First-principles data

low-density non-crystalline InGaZnO₄ (mass density 5.53 g/cm³), Ga atom (bonded to 4 O; 3.88 Å from the defect) at an O vacancy holding one H (charge -1; as H on metal; the missing O was bonded to 2 In and 1 Zn; nearest metals In at 2.0 Å, In at 2.1 Å, Zn at 2.7 Å, Zn at 3.5 Å and In at 3.6 Å) / HSE06 on r2SCAN geometries (remark: such values missed their lab check; a learned potential made the glass; it may ionize in a larger cell; metals trap two of the electrons, and in HSE06 such forms are almost never as stable as charge +1) / ⁷¹Ga quadrupolar coupling constant C_Q: 19.8 MHz
the reaction CO* → C* + O* on Al-terminated θ-CuAl2(001) precovered with 10.9 O per nm², 1.46 nm² cell / r2SCAN+rVV10//rev-vdW-DF2 (remark: the same calculation in rev-vdW-DF2 missed its lab check on clean surfaces' barriers; the layer has a lower arrangement that the search missed; the saddle has no imaginary mode on a rigid slab; the surface itself rearranges; the layer rearranges into a higher form than its reference, and a lower one may exist; may include a further rebuilding of the surface; the saddle is mainly another motion than the bond's breaking) / ΔEa,app (covered − clean), with gas-phase reference states: -0.33 eV
monoclinic HfO2(010) between TiN(001) electrodes with 3.7 more O per nm², Hf atom (bonded to 5 O at 1.94 to 2.14 Å; 2.0 Å from the defect's centre; 3.2 Å into the monoclinic HfO2(010) from the electrode's outer plane) at an O vacancy (2.0 Å into the monoclinic HfO2(010) from the electrode's outer plane) in a stack / PBEsol ΔSCF on r2SCAN geometries (remark: atoms' shifts narrowly missed their lab check; one small model of the interface; includes a wider rearrangement of the stack; atoms move off their sites; the defect has rebonded away from its first site; without the defect, a final state screened by an electron from the metal, up to 1 eV under the poorly screened one; the frozen core made Hf's shifts 21% too large in test molecules) / defect-induced shift in the Hf 4f binding energy of the same atom: -0.22 eV / initial-state part of the defect-induced Hf 4f BE shift (same atom, with vs. without the defect): -0.30 eV / Hf 4f chemical shift due to final-state effects, relative to the same atom in the defect-free system: 0.08 eV
elementary step CH₃C(CH₂)(CH₃)NH₂* + * → CH₃C(CH)(CH₃)NH₂* + H* on Mo(110) / RPBE//rev-vdW-DF2 / Ea from the adsorbed reactant: 0.59 eV